Calculated properties

r2SCAN predicts that CdBe3S4 (R3m) has a formation energy of -1.0 eV/atom. r2SCAN predicts that NaRh6As4 (P-6m2) has a formation energy of -0.6 eV/atom. r²SCAN+rVV10 gives Cu₃GaTe₄ (Pmn2₁, no. 31) a formation energy of -0.2 eV/atom. r2SCAN predicts that Cu₂GaY₃ (Cmcm, no. 63) has a formation energy of -0.4 eV/atom.